First-principles data

cubic BAs in F-43m, Si on As's site, charge -1, no free-carrier scattering, 1e20 defects/cm³; r²SCAN + T-matrix and Boltzmann transport (remark: this method missed its lab check on dopants that give free carriers); 300 K lattice thermal conductivity with phonon MFPs boundary-limited to 20 nm: 20.4 W/(m·K); 300 K lattice thermal conductivity with phonon MFPs boundary-limited to 100 nm: 63.1 W/(m·K); 300 K lattice thermal conductivity with phonon MFPs boundary-limited to 1000 nm: 158 W/(m·K)
a 5-layer stack of WS2 in AbA BcB CaC AcA BaB stacking, sites lettered from the bottom, anions in capitals; optB86b-vdW (remark: not checked against measurements); lattice constant a (taken from the isolated layer and kept fixed): 3.168 Å; areal binding energy per interlayer interface: 25.18 meV/Å^2; electrostatic potential step Δφ across the slab (vacuum above minus below): -57.8 mV; P_2D (out of plane, positive upward): -0.512 pC/m
the reaction Pt(acac)* → Pt(CH3C(O)CHC(CH2)O)* + H* on Si-terminated PtSi(011) (axes b < a < c), acac: acetylacetonate; RPBE//rev-vdW-DF2 (remark: the barrier may be too low, as DFT didn't follow the whole path); E_a from the adsorbed reactant: 1.12 eV
monoclinic HfO2 in P21/c, Ba on Hf's site next to Si on Hf's site, charge -2, C1 symmetry, local vibrational mode: the highest of 2, mainly a stretch of O-Si; DFT (r2SCAN) (remark: its lab check passed, but had no case like this); change in harmonic wavenumber when the defect's silicon-28 atom is replaced by silicon-30: -3.7 cm-1; change in harmonic vibrational frequency on ¹⁸O labelling of one ¹⁶O lying 1.67 Å from the Si of the defect: -37.4 cm-1
bare Mo(110) surface, N atom (in C4H12N2Sn; bonded to 2 C and Sn) of reacted Sn(NMe2)4 (split into C4H12N2Sn (on Mo) and 2 × C2H6N (on Mo)), surface concentration Γ = 0.89 nm⁻²; RPBE ΔSCF on r²SCAN+rVV10 geometries (remark: its lab check passed, but had no case like this; other products may be lower; the hole is probably overscreened in this small cell; a charge-transfer final state, so the main line may lie higher); N 1s core-level binding energy relative to E_F (calibrated against one experimental peak): 397.95 eV
(2×1) Si0.5Ge0.5(100) with one chlorine atom chemisorbed on each atom of the surface dimers, etch step (*Ge)(*Si)GeCl2 + Cl2(g) → (*Si)GeCl3 + *GeCl (Cl2 breaking the Ge-Ge back bond; once the site has reacted with 1 Cl2), at the Ge that starts bonded to Cl at 2.18, Cl at 2.27, Si at 2.44 and Ge at 2.52 Å, whose 2.52 Å bond breaks, 1.22 nm² cell; r²SCAN+rVV10 (remark: not checked against measurements; includes the strain of a crowded layer; one random arrangement of the alloy); pre-reaction adsorption energy (negative = favorable): -0.06 eV; E(product) − E(separated reactants): -1.93 eV
reaction Al(CH3)2(Cp)* → Al(CH3)2* + (Cp)* on Al/Ir-terminated IrAl(110); rev-vdW-DF2 (remark: this method puts whole depositions too far uphill); reaction energy relative to isolated adsorbed species, without coadsorbate interactions: 0.26 eV
amorphous phase of In-Ga-Zn-O with 5:1:3 cation stoichiometry, O atom (bonded to 2 In and 1 Ga; 3.20 Å from the defect) at interstitial H (charge +1; as a hydroxyl; nearest metals Ga at 2.4 Å, Zn at 2.5 Å, Zn at 2.6 Å, Zn at 3.1 Å and Ga at 3.2 Å); DFT (r2SCAN) (remark: such values missed their lab check; a learned potential made the glass; includes a lasting rearrangement of the glass); oxygen-17 quadrupolar coupling C_Q: 4.68 MHz; quadrupole asymmetry parameter η: 0.15
fcc Cu Σ3 [1-10] ATGB with (11-1)/(-1-15) planes; LAK + Landauer transport (remark: the same calculation in r2SCAN missed its lab check; a lower structure may exist); RA product: 0.122 fΩ m²; average reflection probability R for electrons incident from the (11-1) grain: 11.6 %; average reflection probability R for electrons incident from the (-1-15) grain: 12.5 %; Landauer conductance per unit cross-sectional area: 0.9865 ×10¹⁵ S/m²
Zr substituting for Al at the Σ5 (310)[001] symmetric tilt grain boundary in CsCl-type NiAl, one solute atom per 0.78 nm²; RPBE (remark: not checked against measurements); Rice-Wang ΔW_sep per solute, most favorable free-surface site on either side of the fracture (< 0 embrittling): 0.06 eV
Ti segregated at the Σ5 (210)[001] symmetric tilt grain boundary in fcc Ir, replacing the least crowded iridium atom, one solute atom for every 0.83 nm²; DFT (r2SCAN) (remark: this method missed its lab check); segregation energy ΔE_seg from a bulk Ir substitutional site (negative if bound): 0.12 eV
native-oxide model for ruthenium consisting of a disordered RuO2 layer on Ru(0001) with 3.8 OH per square nanometre, HfCl4 adsorbed on a full inhibitor layer of (dimethylamino)trimethylsilane (bound by SiMe3(NMe2) + H* → SiC3H9* + C2H7N; 2.5 per nm²), 1.57 nm² supercell, gas pressure 10 Pa; transition-state theory on r²SCAN+rVV10 (remark: not checked against measurements; one patch of a glass that a learned potential made; with estimated vibrations); base-10 logarithm of the equilibrium fractional coverage of the intact adsorbate at 250 °C, without reactions: -9.2